## Co3Ni2Ag [P-6m2]
r2SCAN results
net spin moment: 1.13 μ_B/atom

## (010)-oriented Zr5NbC6 surface [C2/m], t_film = 4.9 Å
HSE06 results
work function φ: 3.30 eV

## Ga4N3As [Cm], (010) surface, 8.4 Å film
HSE06 results
calculated smallest valence-to-conduction band gap at the same k-point: 1.498 eV

## GaAl2N2As [P1], neutral antisite aluminum on the arsenic sublattice (site 2 of 2), 24 atoms per supercell, pure elements as reference
HSE06 results
remark: doubtful: it includes the strain energy of another functional's geometry
defect formation energy: 3.16 eV

## Na2TlNbO4 [I-42m]
vdW-DF3-opt1 results
calculated smallest valence-to-conduction band gap at the same k-point: 3.590 eV

## Ca2Zn3Al [P63/mmc]
PET-MAD-S 1.6 (machine-learned potential) results
bulk modulus B0: 51 GPa

## La4Pt3AuGe8 [Cm]
PET-MAD-S 1.6 (machine-learned potential) results
bulk modulus B0: 83 GPa

## SrAuF4 [I4/mcm], neutral gold self-interstitial, 24-site supercell
HSE06 results
electronic DOS in a window of about ±0.4 eV centered on the Fermi energy: 0.215 states/eV per atom

## RuPtAl4 [R-3m], (11-20) surface, 6.2 Å film
r2SCAN results
specific surface energy: 1.45 J/m²

## (101)-oriented Hf5Fe4Zn surface [P4/mmm], t_film = 12.2 Å
PBEsol results
electronic DOS in a window of about ±0.2 eV centered on the Fermi energy: 0.820 states/eV per atom

## Ti9ZnIn2 [P4/mmm], neutral antisite zinc on the indium sublattice, 24-site supercell
HISS results
electronic DOS in a window of about ±0.4 eV centered on the Fermi energy: 0.785 states/eV per atom

## Na2MnP2O7 [P-1]
HSE06 results
calculated largest Eg near the Fermi energy: 4.961 eV
calculated HOMO-LUMO energy gap ΔEHL: 4.961 eV
maximum site-projected spin moment: 4.461 μ_B

## (010)-oriented Sc5HfZn6 surface [Cmmm], t_film = 14.0 Å
HSE06 results
remark: doubtful: it includes the strain energy of another functional's geometry
specific surface energy: 1.50 J/m²

## (010)-oriented InBNP surface [Cm], t_film = 6.0 Å
r2SCAN results
remark: doubtful: the cells may differ in a second way, such as a distortion that only some of them made, so their differences needn't come from the stated change
specific surface energy: -0.07 J/m²

## TiIrAl2, (100)-cut slab, around 8 angstroms thick, outermost aluminum swapped out for silicon
r2SCAN results
electronic DOS in a window of about ±0.2 eV centered on the Fermi energy: 0.603 states/eV per atom

## (11-20)-oriented SrPdTe surface [P-6m2], t_film = 4.6 Å
HSE06 results
ionization energy: 4.37 eV

## (110)-oriented YZrZn2 surface [Fm-3m], t_film = 9.6 Å
HSE06 results
work function φ: 3.70 eV

## (010)-oriented Ni8ZnSi2 surface [Immm], t_film = 9.3 Å
r2SCAN+rVV10 results
specific surface energy: 2.66 J/m²

## ZrPd7As2 [Fmmm]
r2SCAN results
unit-cell parameter a: 5.755 Å
length of lattice vector b: 5.759 Å
length of lattice vector c: 19.91 Å

## chalcopyrite CuInSe2 [I-42d], Gd substituting for In, 1 in 8
PBEsol results
energy of substitution: -2.16 eV

## (11-20)-oriented PtCu2Al2 surface [P3m1], t_film = 4.1 Å
r2SCAN results
average nearest-neighbour interatomic distance: 2.462 Å
height difference between the highest and lowest nuclei in the film: 2.385 Å
closest atom–atom distance: 2.445 Å

## MoPt12In3 [P4/mmm], neutral platinum monovacancy (site 2 of 5), 32-site supercell
HSE06 results
electronic DOS in a window of about ±0.4 eV centered on the Fermi energy: 0.471 states/eV per atom

## Cr2O3, (010)-cut slab, around 8 angstroms thick, outermost chromium swapped out for vanadium
PBEsol results
work function φ: 4.00 eV

## Li3SrNb4O12 [Im-3], phosphorus-for-oxygen substitution, on 1 of 24 sublattice sites
r2SCAN+D3(BJ)-ATM results
energy of substitution: 6.40 eV

## SnGe4S3Te2 [R3m]
PET-OMAD-S (machine-learned potential) results
remark: without LO-TO splitting
highest-frequency Γ mode without LO–TO splitting: 244 1/cm

## Pb3SSeTe [P3m1], neutral Pb-on-Te antisite (site 1 of 2), 36-atom cell
r2SCAN results
remark: doubtful: differences from other cells or methods may come from unequal k-meshes, smearings or other settings
maximum site-projected spin moment: 0.588 μ_B

## Mg2InAl3O8 [C2/m], neutral Al vacancy (4-fold site), 28-atom cell
MS0 results
net μ_spin per cell: 3 μ_B
maximum site-projected spin moment: 0.667 μ_B

## (100)-oriented LaAg2Al2 surface [P4/nmm], t_film = 13.2 Å
PBEsol results
work function φ: 3.87 eV

## SrPd4In [F-43m], neutral Sr-on-In antisite, 24-atom cell, from the pure elements
HSE06 results
remark: doubtful: it includes the strain energy of another functional's geometry
defect formation energy: -0.60 eV

## (110)-oriented B2 ScAu surface, t_film = 4.7 Å
r2SCAN results
electronic DOS in a window of about ±0.2 eV centered on the Fermi energy: 0.905 states/eV per atom

## ordered CdSe0.625Te0.375 [P3m1], neutral cadmium monovacancy (site 2 of 8), 48 atoms per supercell, pure elements as reference
PBEsol results
defect formation energy: 2.06 eV

## (110)-oriented UAs surface [Pm-3m], t_film = 14.6 Å
r2SCAN+SOC results
net spin moment: 1.43 μ_B/atom